{"compound": "low-density amorphous InGaZnO4 (4.75 g/cm³)", "system": "Ga atom (bonded to 4 O; 3.92 Å from the defect) at an O vacancy holding one H (charge -1; as H on metal; the missing O was bonded to 1 Ga and 3 Zn; nearest metals Ga at 1.7 Å, Zn at 1.8 Å, Zn at 2.1 Å, Ga at 3.7 Å and In at 3.7 Å)", "method": "r2SCAN", "remark": "not checked against measurements; a learned potential made the glass; it may ionize in a larger cell; metals trap two of the electrons, and in HSE06 such forms are almost never as stable as charge +1; without the cell's charged background, about 0.2 eV higher per unit of positive charge; with the core hole its sign may differ", "initial-state ΔBE(Ga 1s) vs. the Ga mean in the defect-free film [eV]": -0.48, "initial-state chemical shift of the Ga 1s XPS binding energy from the same atom's defect-free value [eV]": 0.08}